Calculated properties

thermal (non-plasma) ALD of MoSi2 on the Mo/Si-terminated tetragonal MoSi2(110) surface, MoBr4 first, then Si2H6, doses: 10 Pa for 2 s then 100 Pa for 10 s, with 5 s purges | a mean-field microkinetic model on RPBE//rev-vdW-DF2 (worse than guessing on published processes) (remark: this model missed its lab check; growth from the precursor alone may be false; self-limited growth) | net Mo deposition per ALD cycle at 200 °C: 0.77 atoms/nm² | net Si deposition per ALD cycle at 200 °C: 1.5 atoms/nm²
Mo growth on Mo(110) by thermal ALD, half-cycle A: Mo(CO)6, half-cycle B: HCHO, doses: 10 Pa for 2 s then 100 Pa for 10 s, with 5 s purges | a mean-field microkinetic model on rev-vdW-DF2 (worse than guessing on published processes) (remark: this model missed its lab check; the model has no sink for the precursor's carbon, so any that stays limits growth; saturation is unsure, as dense layers rebuild the surface; no growth of Mo, with solid C favoured; that may be false, as this functional puts deposition too far uphill; the precursor alone deposits more if its residues can form a compound) | net Mo deposition per ALD cycle at 300 °C: 0.00 atoms/nm²